Simulation summary

Task: estimate the DFT (PBEsol) result for HfMo₂TiN₂ (space group Pm, #6) (cell parameters taken from HfZr₂TiN₂).
Answer: room-temperature resistivity 87.7 μΩ·cm

Q: What does PET-OMAD-S (machine-learned potential) give for Au₂AgZn (space group P4/mmm, #123)?
A: The bulk modulus K is 132 GPa.